Computed values

ZrCuP2 (P4/nmm), (100) surface plane, 5.3 Å slab
functional: r2SCAN
average distance from each atom to its closest neighbor: 2.442 Å
film thickness measured between the outermost atomic centers: 3.749 Å
separation of the closest pair of atoms: 2.273 Å